DFT results

Ba2Mg2TiP4 [P42/mcm] by TASK → calculated excess of the least direct gap over the band gap in TASK 0.52 eV
Au₂Zn₃ [P3̄m1], (011̄1) surface plane by r²SCAN+rVV10 → surface energy 0.94 J/m²
MgBe₂Te₃ [Cc] by Boltzmann equation in r²SCAN+rVV10 → share of the lattice thermal conductivity that is tunnelling between modes at 300 K by the Boltzmann equation in r2SCAN 0.72 %, ratio of the best direction's lattice thermal conductivity to the worst's at 300 K by the Boltzmann equation in r2SCAN 1.09, lattice thermal conductivity in its worst direction at 300 K by the Boltzmann equation in r2SCAN 14.66 W/(m K), mean width of the phonons, as a share of their frequency, at 300 K by the Boltzmann equation in r2SCAN 0.53 %, mean lattice thermal conductivity in r2SCAN with dispersion forces at 300 K 15.5 W/(m K)
Ba2Sr3Rh2Pd2Ge4H5F [Imm2] by PBEsol → formation energy -0.91 eV per atom
Nb₄VC₅ [I4/m] by r²SCAN → bulk modulus 294 GPa
RuP [P-1], (-111) surface by r²SCAN → surface energy 1.48 J/m²
CuBS₂ [R3c] by DD-RSH-CAM with spin-orbit coupling → calculated excess of the least direct gap over the band gap by DD-RSH-CAM 0.07 eV
ZnGa₂SiN₄ [I4̄2m], (102) surface plane by r²SCAN → ionization potential 5.63 eV
Cs2HgSnTe4 [C2/c] by r²SCAN+rVV10 → density 5.32 g/cm³, energy above competing phases 16 meV/atom, cohesive energy 2.69 eV/atom
Sc5ZrN6 [C2/m] by r²SCAN → formation energy -2.18 eV per atom
AlNbO3 [C2/m], (100) surface by r²SCAN → ionization potential 6.52 eV
Zr3Ti5Re [P1] by r²SCAN → formation energy -0.07 eV per atom